Computed values

Q: What does r²SCAN give for Ba5Zn2 (C2/c)?
A: The nearest neighbours (Ba–Zn) is 3.42 Å.

Task: estimate the r²SCAN result for La2NiAu3Ge4 (P-4m2).
Answer: nearest neighbours (Au–Ge) 2.53 Å, nearest neighbours (Ni–Ge) 2.53 Å and nearest neighbours (La–Ni) 3.33 Å